revTPSS run on open-framework Si (Si24), substitutional beryllium atom (Be_Si) (site 2 of 3), with 1.67% beryllium finished: net spin moment of the cell = 0.000 μB, largest spin moment on one atom = 0.000 μB
rev-vdW-DF2 run on Ta8PdIr23 (P4/mmm) finished: density of states within about 0.4 eV of the Fermi level = 0.394 states/eV per atom
DFT-HSE06 run on Y3C2 (P-3m1) finished: theoretical band gap = 0.00 eV
rVV10 run on Sb₂Se₂Te (R-3m), silver substituting for antimony (Ag_Sb), on 1 of 14 sublattice sites (remark: doubtful) finished: substitution energy = 0.76 eV